gas-phase dissociative ionization e⁻ + TeMe(OtBu) → TeMe⁺ + OtBu + 2 e⁻ by B2GP-PLYP-D3(BJ)//ωB97X-D3(BJ) (remark: not checked against measurements) -> thermochemical threshold energy at 0 K 10.54 eV
gas-phase dissociative ionization e⁻ + InMe2(SMe) → InMe2 + SMe⁺ (rearranged) + 2 e⁻ by B2GP-PLYP-D3(BJ)//ωB97X-D3(BJ) (remark: not checked against measurements) -> thermochemical threshold energy at 0 K 11.03 eV
gas-phase dissociative attachment (e + Mn(CF3)(CO)4 → CO + Mn(CF3)(CO)3⁻) by ωB97M-V//ωB97X-D3(BJ) (remark: not checked against measurements; the double hybrid and the other functionals disagree) -> thermochemical threshold energy at 0 K -0.66 eV
gas-phase ion-pair formation e⁻ + MoCl2(NMe2) → MoCl2⁻ + NMe2⁺ (rearranged) + e⁻ by CCSD(T)//ωB97X-D3(BJ) (remark: not checked against measurements) -> thermochemical threshold energy at 0 K 6.80 eV
the gas-phase dissociative electron attachment e⁻ + Ru(NH2)(hfac)(CO)2 → Ru(hfac)(CO)2 + NH2⁻, hfac: hexafluoroacetylacetonato by PBE0-D3(BJ)//ωB97X-D3(BJ) (remark: not checked against measurements) -> thermochemical threshold energy at 0 K 1.57 eV
the gas-phase dissociative ionization e⁻ + GeH2(NMe2)2 → GeH2(NMe2)⁺ + NMe2 + 2 e⁻ by CCSD(T)//ωB97X-D3(BJ) (remark: not checked against measurements) -> thermochemical threshold energy at 0 K 9.48 eV
gas-phase ion-pair formation e⁻ + BMe2(NC4H8) → BMe2⁻ + NC4H8⁺ (rearranged) + e⁻, ligand: pyrrolidino by r2SCAN-D4//ωB97X-D3(BJ) (remark: not checked against measurements) -> thermochemical threshold energy at 0 K 10.46 eV
gas-phase ion-pair formation e⁻ + TiF3(NMe2) → TiF3⁻ + NMe2⁺ (rearranged) + e⁻ by B2GP-PLYP-D3(BJ)//ωB97X-D3(BJ) (remark: not checked against measurements) -> thermochemical threshold energy at 0 K 8.12 eV
gas-phase dissociative ionization e⁻ + Ir(iPr-amd)(C2H4) → Ir(iPr-amd) + C2H4⁺ + 2 e⁻, iPr-amd: N,N'-diisopropylacetamidinato by B2GP-PLYP-D3(BJ)//ωB97X-D3(BJ) (remark: not checked against measurements) -> thermochemical threshold energy at 0 K 12.92 eV
gas-phase dissociative ionization e⁻ + CrCpF → CrCp + F⁺ + 2 e⁻ by B2GP-PLYP-D3(BJ)//ωB97X-D3(BJ) (remark: not checked against measurements) -> thermochemical threshold energy at 0 K 22.97 eV
gas-phase dissociative electron attachment e⁻ + SbCl2(OSiMe3) → SbCl(OSiMe3) + Cl⁻ by ωB97M-V//ωB97X-D3(BJ) (remark: not checked against measurements) -> thermochemical threshold energy at 0 K -0.06 eV
the gas-phase dissociative ionization e⁻ + SnCl3(NCO) → SnCl3 + NCO⁺ + 2 e⁻ by CCSD(T)//ωB97X-D3(BJ) (remark: not checked against measurements) -> thermochemical threshold energy at 0 K 15.28 eV
the gas-phase ion-pair formation e⁻ + MoCpBr2 → MoBr2⁻ + Cp⁺ + e⁻ by CCSD(T)//ωB97X-D3(BJ) (remark: not checked against measurements; a large triples correction) -> thermochemical threshold energy at 0 K 9.74 eV
gas-phase dissociative ionization e⁻ + YCl2(OtBu) → YCl2⁺ + OtBu + 2 e⁻ by ωB97M-V//ωB97X-D3(BJ) (remark: not checked against measurements) -> thermochemical threshold energy at 0 K 11.75 eV
gas-phase dissociative electron attachment e⁻ + Ga(OH)(Me-amd)2 → Ga(OH)(Me-amd) + Me-amd⁻, Me-amd: N,N'-dimethylacetamidinato by ωB97M-V//ωB97X-D3(BJ) (remark: not checked against measurements) -> thermochemical threshold energy at 0 K 2.02 eV
the gas-phase dissociative ionization e⁻ + TiCl4(thf) → TiCl4⁺ + THF + 2 e⁻, thf: tetrahydrofuran by PBE0-D3(BJ)//ωB97X-D3(BJ) (remark: not checked against measurements) -> thermochemical threshold energy at 0 K 11.71 eV
gas-phase dissociative electron attachment e⁻ + MoMeCl5 → MoMeCl4 + Cl⁻ by CCSD(T)//ωB97X-D3(BJ) (remark: not checked against measurements; some of this molecule's thresholds have a large triples correction) -> thermochemical threshold energy at 0 K -2.16 eV
gas-phase dissociative ionization e⁻ + BMe3(thf) → BMe2(thf)⁺ + CH3 + 2 e⁻, thf: tetrahydrofuran by ωB97M-V//ωB97X-D3(BJ) (remark: not checked against measurements) -> thermochemical threshold energy at 0 K 8.03 eV
gas-phase dissociative electron attachment e⁻ + Ti(OMe)4(OMe2) → Ti(OMe)3(OMe2) + OCH3⁻ by PBE0-D3(BJ)//ωB97X-D3(BJ) (remark: not checked against measurements) -> thermochemical threshold energy at 0 K 2.36 eV
gas-phase dissociative ionization e⁻ + FeCp(OH) → Fe(OH)⁺ + Cp + 2 e⁻ by CCSD(T)//ωB97X-D3(BJ) (remark: not checked against measurements) -> thermochemical threshold energy at 0 K 11.47 eV
gas-phase dissociative electron attachment e⁻ + SiMe3(NHtBu) → SiMe2(NHtBu)⁻ + CH3 by CCSD(T)//ωB97X-D3(BJ) (remark: not checked against measurements) -> thermochemical threshold energy at 0 K 2.96 eV
gas-phase ion-pair formation e⁻ + Ta(vinyl)F4 → Ta(vinyl)F3⁺ + F⁻ + e⁻ by CCSD(T)//ωB97X-D3(BJ) (remark: not checked against measurements) -> thermochemical threshold energy at 0 K 9.70 eV
the gas-phase dissociative electron attachment e⁻ + ScCl2(OtBu) → ScCl2 + OtBu⁻ by B2GP-PLYP-D3(BJ)//ωB97X-D3(BJ) (remark: not checked against measurements) -> thermochemical threshold energy at 0 K 3.65 eV
the gas-phase dissociative electron attachment e⁻ + Mg(OH)(dmap) → Mg(OH) + dmap⁻, dmap: 1-dimethylamino-2-propoxo by B2GP-PLYP-D3(BJ)//ωB97X-D3(BJ) (remark: not checked against measurements) -> thermochemical threshold energy at 0 K 3.11 eV
gas-phase dissociative electron attachment e⁻ + GeCl3(SMe) → GeCl2(SMe) + Cl⁻ by CCSD(T)//ωB97X-D3(BJ) (remark: not checked against measurements) -> thermochemical threshold energy at 0 K 0.32 eV
dissociative electron ionisation of isolated Fe(CO)4(N2) (products: Fe(CO)3(N2), CO⁺, 2 e⁻) by B2GP-PLYP-D3(BJ)//ωB97X-D3(BJ) (remark: this method's mean absolute error is over its lab check's limit; the double hybrid and the other functionals disagree; spin-contaminated) -> thermochemical threshold energy at 0 K 17.27 eV
gas-phase ion-pair formation e⁻ + Se(tBu)2 → Se(tBu)⁻ + tBu⁺ + e⁻ by B2GP-PLYP-D3(BJ)//ωB97X-D3(BJ) (remark: not checked against measurements) -> thermochemical threshold energy at 0 K 7.21 eV
gas-phase dissociative ionization e⁻ + As(OH)(OiPr)2 → As(OH)(OiPr) + OiPr⁺ (rearranged) + 2 e⁻ by r2SCAN-D4//ωB97X-D3(BJ) (remark: not checked against measurements) -> thermochemical threshold energy at 0 K 8.94 eV
gas-phase ion-pair formation e⁻ + V(NtBu)H3 → V(NtBu)H2⁺ (rearranged) + H⁻ + e⁻ by PBE0-D3(BJ)//ωB97X-D3(BJ) (remark: not checked against measurements; the double hybrid and the other functionals disagree) -> thermochemical threshold energy at 0 K 7.46 eV
gas-phase ion-pair formation e⁻ + TeCl(OSiMe3) → TeCl⁻ + OSiMe3⁺ (rearranged) + e⁻ by ωB97M-V//ωB97X-D3(BJ) (remark: not checked against measurements) -> thermochemical threshold energy at 0 K 6.44 eV
gas-phase dissociative ionization e⁻ + SiH3(SMe) → SiH3 + SMe⁺ (rearranged) + 2 e⁻ by CCSD(T)//ωB97X-D3(BJ) (remark: not checked against measurements) -> thermochemical threshold energy at 0 K 11.43 eV
the gas-phase dissociative ionization e⁻ + PMe2(SMe) → PMe2 + SMe⁺ (rearranged) + 2 e⁻ by CCSD(T)//ωB97X-D3(BJ) (remark: not checked against measurements) -> thermochemical threshold energy at 0 K 10.73 eV